Computed values

interstitial Ga near the interface of a-SiO2 on a-InGaZnO4 (interface model 2), 7.0 Å into the amorphous InGaZnO4 from interface 2, bonded to 4 O at charge +3
functional: DFT-HSE06
remark: one site in one model; shallow levels aren't counted; includes a wider rearrangement of the stack; the defect moves or rebonds away from this site
stable charge across the gap of amorphous InGaZnO4: 3 e